Calculations on a neutral Se vacancy defect in CdI2-type PtSe2 (27-atom supercell, Pt-rich conditions) with LAK (remark: doubtful: it includes the strain energy of another functional's geometry) yield a formation energy of 0.72 eV.

With DFT (r2SCAN), we obtain for ordered Ta0.75Nb0.25N (space group C2) a V/N of 10.8 A^3/atom.

Calculations on the (11-20) surface of Al5P3As2 (space group R3m) (7.9 Å film) with DFT (r2SCAN) (remark: doubtful: it includes the strain energy of another functional's geometry) yield a surface energy per unit area of 0.94 J m-2.

Calculations on a neutral In vacancy defect (site 3 of 4) in AlIn2N3 (space group P3m1) (periodic cell with 36 atoms) with r2SCAN+rVV10 yield a total magnetization of the cell of 3 Bohr magnetons and a max. atomic spin moment m_s of 0.632 Bohr magnetons.